First-principles data

RbKSc2As2O (I4mm, no. 107), (100) surface plane, film thickness 6.5 Å by DFT (r2SCAN) -> work function φ 2.97 eV
Fe2Ir9Ni (P4/mmm, no. 123), palladium incorporated on the nickel sublattice (Pd_Ni), on 1 of 4 sublattice sites by DFT (PBEsol) (remark: doubtful) -> density of states within about 0.4 eV of the Fermi energy 1.171 states/eV per atom, spin polarisation in the vicinity of the Fermi level 8.05 %, largest local spin magnetic moment μ_spin 2.188 μ_B
Mg2SnSiAs4 (I-4) by DFT (PBEsol) -> bulk modulus K 56 GPa
Hf6NO (P-31c, no. 163), sulfur incorporated on the nitrogen sublattice (S_N), on 1 of 4 sublattice sites by SevenNet-l3i5 (machine-learned potential) -> ΔE_sub 1.28 eV
Pd2Ga2Al (P-3m1), (0001) surface, 10.3 Å film by DFT (PBEsol) -> surface energy per unit area 1.31 J m⁻²
MgYAg6 (C2/m, no. 12), neutral silver vacancy (V_Ag) (next to 8 Ag, 3 Mg and 1 Y), relative to the pure elements, supercell of 32 atoms by hybrid DFT (HSE06) (remark: doubtful: it includes the strain energy of another functional's geometry) -> defect formation energy 0.81 eV
CsNaHgTe2 (I-4m2, no. 119), (100) surface plane, film thickness 7.1 Å by hybrid DFT (HSE06) -> calculated smallest valence-to-conduction band gap at the same k-point 1.124 eV
Ga2Al3P2Sb3 (R3m), neutral P vacancy (site 2 of 2), 40-atom cell by DFT (PBEsol) -> calculated electronic gap between occupied and empty levels 0.000 eV